Compound & Case & Functional & Remark & E$_{B}$(Cl 2p3/2) (adsorbate-free surface E$_{vac}$ = 0, calibrated to one experimental line) [eV] \\
\hline
(0001) face of wurtzite-structure ZnO after hydroxylation, carrying 5.6 OH bridges per nm² & Cl atom (bonded to 2 Zn of the surface) of reacted TaCl5 (split into Cl4Ta (on O and Zn) and Cl (on Zn)), coverage 0.92 per nm² & HSE06 ΔSCF on r2SCAN+rVV10 geometries & its lab check passed, but had no case like this; the slab has an unscreened polarization field; the slab's own field lowers the top's lines by roughly 0.2 eV against the substrate's; other products may be lower & 201.41 \\